| formula | symmetry | theory | remark | result |
|---|---|---|---|---|
| A-type Pr2O3 | - | HSE06 | 4f levels left out | theoretical min. direct gap 5.54 eV |
| trigonal CuSb2Te2I | P-3m1 | r²SCAN | - | atomic volume 31.4 Å³ per atom |
| monoclinic Bi2BaO4 | C2/m | r2SCAN, averaged at 300 K | - | average hole effective mass 2.16 m₀ |
| rhombohedral TlCsO2 | R-3m | r²SCAN | - | E_f -1.05 eV atom⁻¹ |